Calculated properties

W replacing Ga near the interface of an amorphous Al$_2$O$_3$ layer on amorphous InGaZnO$_4$, depth in a-InGaZnO$_4$ = 2.4 Å, relative to interface 1 by DFT-r2SCAN (remark: one site in one model; one charge is only metastable; the glass itself may hold the carrier; the same calculation in HSE06 missed its lab check) → trap energy E$_T$ − E$_V$ for the +3/+2 transition, with respect to the a-InGaZnO$_4$ valence band 2.09 eV
C on O's site near the interface of amorphous SiO2 on amorphous InGaZnO4 (model 2), 6.6 Å into the amorphous InGaZnO4 from interface 1 by DFT-r2SCAN (remark: one site in one model; a metastable level in HSE06; the glass itself may hold the carrier; the same calculation in HSE06 missed its lab check) → trap energy E$_T$ − E$_V$ for the -1/-2 transition, with respect to the a-InGaZnO$_4$ valence band 1.44 eV